Simulation summary

DFT-r2SCAN predicts that Cu3Ag in P-1 has a mean Bader charge (Cu) of 0.04 e and a mean Bader charge (Ag) of -0.13 e.

DFT-r2SCAN predicts that YNbSi in I4/mmm has a mean Bader charge (Y) of 1.51 e, a mean Bader charge (Nb) of 0.40 e and a mean Bader charge (Si) of -1.91 e.

DFT-r2SCAN predicts that ScNiPtIn in F-43m has a mean Bader charge (Sc) of 1.62 e, a mean Bader charge (Ni) of -0.46 e, a mean Bader charge (Pt) of -1.57 e and a mean Bader charge (In) of 0.42 e.

DFT-r2SCAN predicts that SrRh2P2 in P3221 has a mean Bader charge (Sr) of 1.43 e, a mean Bader charge (Rh) of -0.31 e and a mean Bader charge (P) of -0.40 e.

DFT-r2SCAN gives TiVRhGa in F-43m a mean Bader charge (Ti) of 1.26 e, a mean Bader charge (V) of 0.61 e, a mean Bader charge (Rh) of -1.63 e and a mean Bader charge (Ga) of -0.25 e.

DFT-r2SCAN gives La2Zr3Zn2 in R3m a mean Bader charge (La) of 1.00 e, a mean Bader charge (Zr) of 0.07 e and a mean Bader charge (Zn) of -1.11 e.

DFT-r2SCAN gives La2CuZn2 in C2/m a mean Bader charge (La) of 1.16 e, a mean Bader charge (Cu) of -0.75 e and a mean Bader charge (Zn) of -0.79 e.

DFT-r2SCAN gives Cu2MgO4 in P3m1 a mean Bader charge (Cu) of 1.42 e, a mean Bader charge (Mg) of 1.75 e and a mean Bader charge (O) of -1.15 e.

DFT-r2SCAN gives LiRuIn2 in Fm-3m a mean Bader charge (Li) of 0.85 e, a mean Bader charge (Ru) of -1.06 e and a mean Bader charge (In) of 0.11 e.

DFT-r2SCAN predicts that Ca2AuAl3 in P63/mmc has a mean Bader charge (Ca) of 1.30 e, a mean Bader charge (Au) of -2.70 e and a mean Bader charge (Al) of 0.03 e.

DFT-r2SCAN predicts that Hf2MoCr3 in R-3m has a mean Bader charge (Hf) of 1.25 e, a mean Bader charge (Mo) of -1.21 e and a mean Bader charge (Cr) of -0.43 e.

DFT-r2SCAN predicts that MgAg14Al in Amm2 has a mean Bader charge (Mg) of 1.57 e, a mean Bader charge (Ag) of -0.16 e and a mean Bader charge (Al) of 0.65 e.